First-principles data

r2SCAN+rVV10 run on α-cristobalite SiO2(101) with a single-silanol density of 4.9 nm⁻², band of the Si-O stretch of O bonded to Hf and Si (mixed with the O-C stretch of CH3 bonded to O; one mode per cell) at the reacting site after the step O-H* + Hf(OMe)4 → O-Hf(OMe)3* + MeOH, slab model with a cell area of 1.6 nm² (remark: not checked against measurements; the product may have lower forms) finished: I_IR per cell (E ⊥ surface) = 540 km/mol